amorphous HfO2 with 6.7 OH per nm², O atom (in a molecule with no bond to the surface; bonded to S; one of 2 alike) of intact adsorbed MeSO3H, coverage 0.84 per nm²; r2SCAN ΔSCF on r2SCAN+rVV10 geometries (remark: its lab check passed, but had no case like this; one small patch, and a learned potential made the glass; at best metastable, as a reacted form is lower); binding energy E_b of the oxygen 1s level with respect to the vacuum level of the surface without adsorbates (calibrated to one measured line) 536.79 eV; O 1s chemical shift referenced to the substrate's own O 1s line 2.44 eV; O 1s initial-state shift vs. the substrate line 0.83 eV; final-state contribution to the O 1s core-level shift relative to the substrate peak 1.61 eV